{"formula": "SnBr2", "sg": "P63/m, No. 176", "case": "(0001)-oriented surface, 8.8 Å thin film", "xc": "DFT-r2SCAN", "surface energy [J/m²]": 0.11}
{"formula": "Sr2InReO6", "sg": "P21/c, No. 14", "case": "(010)-oriented surface, 11.5 Å thin film", "xc": "DFT-HSE06", "surface energy [J/m²]": 1.22}
{"formula": "WNi2Cu", "sg": "P4/mmm, No. 123", "case": "(110)-oriented surface, 7.5 Å thin film", "xc": "DFT-r2SCAN", "surface energy [J/m²]": 2.64}
{"formula": "MnFe2Ni3", "sg": "Amm2", "case": "(010) surface, 5.2 Å film", "xc": "MEAM (force field)", "surface energy [J/m²]": 2.06}
{"formula": "Hf4NiGe4", "sg": "C2/m", "case": "(110) surface, 3.5 Å film", "xc": "DFT-PBEsol", "surface energy [J/m²]": 2.16}
{"formula": "ordered Mg0.5Cd0.5S", "sg": "Pna21, No. 33", "case": "(010)-oriented surface, 12.2 Å thin film", "xc": "DFT-r2SCAN", "surface energy [J/m²]": 0.54}
{"formula": "RbBaBr3", "sg": "Pmmn", "case": "(100) surface, 9.8 Å film", "xc": "DFT-HSE06", "surface energy [J/m²]": 0.20}
{"formula": "Ga2AsSb", "sg": "P21", "case": "(100) surface, 11.4 Å film", "xc": "DFT-HSE06", "remark": "doubtful: it includes the strain energy of another functional's geometry", "surface energy [J/m²]": 0.20}
{"formula": "Ru4RhPt3", "sg": "P4mm, No. 99", "case": "(110)-oriented surface, 9.5 Å thin film", "xc": "DFT-r2SCAN", "surface energy [J/m²]": 2.74}
{"formula": "Ta2NbWC3", "sg": "R3m, No. 160", "case": "(11-20)-oriented surface, 4.6 Å thin film", "xc": "optPBE-vdW", "remark": "doubtful: it includes the strain energy of another functional's geometry", "surface energy [J/m²]": 3.16}
{"formula": "Li2ZnSiS4", "sg": "I-4, No. 82", "case": "(100)-oriented surface, 5.5 Å thin film", "xc": "r2SCAN+D4", "surface energy [J/m²]": 0.67}
{"formula": "Al", "case": "(001)-oriented surface, 8.0 Å thin film", "xc": "DFT-r2SCAN", "surface energy [J/m²]": 1.09, "expt.": "Al (Fm-3m): mean surface energy 0.98 J/m² (crystal-vapor)"}
{"formula": "ordered InTe0.4Se0.2S0.4", "sg": "R-3m, No. 166", "case": "(11-20)-oriented surface, 6.2 Å thin film", "xc": "rev-vdW-DF2", "remark": "doubtful: it includes the strain energy of another functional's geometry", "surface energy [J/m²]": 0.39}
{"formula": "FePd3", "sg": "R-3m, No. 166", "case": "(11-20)-oriented surface, 4.1 Å thin film", "xc": "DFT-r2SCAN", "surface energy [J/m²]": 1.81}
{"formula": "Sc4HfPd5", "sg": "P4/mmm, No. 123", "case": "(101)-oriented surface, 12.8 Å thin film", "xc": "HSEsol", "remark": "doubtful: it includes the strain energy of another functional's geometry", "surface energy [J/m²]": 1.84}
{"formula": "Sr8N4O", "sg": "F-43m, No. 216", "case": "(001)-oriented surface, 10.8 Å thin film", "xc": "DFT-r2SCAN", "surface energy [J/m²]": 0.48}
{"formula": "β-NaGaO2", "case": "(010)-oriented surface, 7.2 Å thin film", "xc": "SevenNet-0 (machine-learned potential)", "surface energy [J/m²]": 1.02}
{"formula": "Cd2HgSSe2", "sg": "Cmc21, No. 36", "case": "(010)-oriented surface, 7.4 Å thin film", "xc": "r2SCAN+SOC", "remark": "doubtful: it includes the strain energy of another functional's geometry", "surface energy [J/m²]": 0.27}
{"formula": "Pb2CGe", "sg": "R3m, No. 160", "case": "(11-20)-oriented surface, 6.1 Å thin film", "xc": "DFT-PBEsol", "surface energy [J/m²]": -0.15}
{"formula": "Ca2Y2Au3", "sg": "R-3m", "case": "(10-11) surface, 8.5 Å film", "xc": "DFT-PBEsol", "surface energy [J/m²]": 0.86}
{"formula": "Sn4BiTe5", "sg": "I4/m, No. 87", "case": "(110)-oriented surface, 21.1 Å thin film", "xc": "DFT-HSE06", "remark": "doubtful: it includes the strain energy of another functional's geometry", "surface energy [J/m²]": 0.20}
{"formula": "In2O3", "sg": "C2/m, No. 12", "case": "(001)-oriented surface, 19.8 Å thin film", "xc": "DFT (LDA)", "remark": "doubtful: it includes the strain energy of another functional's geometry", "surface energy [J/m²]": 1.10}
{"formula": "Ag2HgSiS3Se", "sg": "Cm, No. 8", "case": "(010)-oriented surface, 7.9 Å thin film", "xc": "DFT-HSE06", "surface energy [J/m²]": 0.25}
{"formula": "Ca3Mg3In2Ga", "sg": "P-62m, No. 189", "case": "(10-10)-oriented surface, 20.6 Å thin film", "xc": "PET-OMat-S (machine-learned potential)", "surface energy [J/m²]": 0.73}
{"formula": "Ti6Ni7", "sg": "R-3m, No. 166", "case": "(10-11)-oriented surface, 12.1 Å thin film", "xc": "DFT-PBEsol", "surface energy [J/m²]": 2.62}
{"formula": "ZrCo2As2", "sg": "P4/nmm, No. 129", "case": "(100)-oriented surface, 4.0 Å thin film", "xc": "DFT-PBEsol", "surface energy [J/m²]": 1.10}
{"formula": "CoAlGe", "sg": "P4/nmm, No. 129", "case": "(100)-oriented surface, 11.7 Å thin film", "xc": "PET-OMat-S (machine-learned potential)", "surface energy [J/m²]": 1.30}
{"formula": "Sr3Au2Sn2", "sg": "C2/m, No. 12", "case": "(001)-oriented surface, 7.6 Å thin film", "xc": "DFT-PBEsol", "surface energy [J/m²]": 0.74}
{"formula": "CsCrTe2", "sg": "R-3m, No. 166", "case": "(11-20)-oriented surface, 4.1 Å thin film", "xc": "HSEsol", "remark": "doubtful: it includes the strain energy of another functional's geometry", "surface energy [J/m²]": 0.28}
{"formula": "BaPtPdAl2", "sg": "Cmme", "case": "(110) surface, 8.9 Å film", "xc": "MACE-MPA-0 (machine-learned potential)", "surface energy [J/m²]": 0.77}
{"formula": "FeCo2Pt5Ni2", "sg": "P4/mmm, No. 123", "case": "(110)-oriented surface, 7.6 Å thin film", "xc": "EAM (force field)", "surface energy [J/m²]": 2.55}
{"formula": "LaIrZn", "sg": "P-6m2", "case": "(11-20) surface, 8.6 Å film", "xc": "GAM", "surface energy [J/m²]": 0.85}